Computed values

We ran r2SCAN+rVV10 on the (110) face of BiIn2As (I-42d, No. 122) and found that its VBM depth below vacuum is 4.66 eV.
We ran r2SCAN+rVV10 on the (010) face of InCdAgS3 (Cm, No. 8) and found that its VBM depth below vacuum is 6.06 eV.
We ran r2SCAN+rVV10 on the (11-20) face of Zn4CdSe4S (R3m, No. 160) and found that its VBM depth below vacuum is 6.02 eV.
We ran r2SCAN+U+rVV10 on the (0001) face of TiK2F6 (P-3m1, No. 164) and found that its VBM depth below vacuum is 8.47 eV.
We ran r2SCAN meta-GGA on the (100) face of Sn2CaO5 (Pbam, No. 55) and found that its VBM depth below vacuum is 7.47 eV.
We ran r2SCAN+rVV10 on the (100) face of SnCs2Te5 (I4/mcm, No. 140) and found that its VBM depth below vacuum is 4.73 eV.
We ran r2SCAN meta-GGA on the (010) face of InCuSeS (Cc, No. 9) and found that its VBM depth below vacuum is 5.13 eV.
We ran r2SCAN meta-GGA on the (100) face of Li2SiS3 (Cmc21, No. 36) and found that its VBM depth below vacuum is 6.13 eV.
We ran r2SCAN meta-GGA on the (11-1) surface of Mg2TiO4 (C2/m) and found that its VBM depth below vacuum is 5.93 eV.
When the (0001) surface of MgIn2Se2S2 (R-3m) is calculated with r2SCAN+rVV10, the VBM depth below vacuum is 6.01 eV.
When the (010) surface of Mg2ZnS3 (Cc) is calculated with r2SCAN meta-GGA, the VBM depth below vacuum is 6.69 eV.
We ran r2SCAN+rVV10 on the (100) face of Ag2RaGeS4 (I222, No. 23) and found that its VBM depth below vacuum is 5.13 eV.
When the (001) face of Al2Ca3O6 (I4/mmm, No. 139) is calculated with r2SCAN meta-GGA, the VBM depth below vacuum is 4.43 eV.
When the (10-10) face of AuYO2 (P63/mmc, No. 194) is calculated with r2SCAN meta-GGA, the VBM depth below vacuum is 5.60 eV.
When the (010) face of YNaSiO4 (Pnma, No. 62) is calculated with r2SCAN meta-GGA, the VBM depth below vacuum is 5.73 eV.
When the (102) face of Al3ScN4 (I-42m, No. 121) is calculated with r2SCAN meta-GGA, the VBM depth below vacuum is 5.07 eV.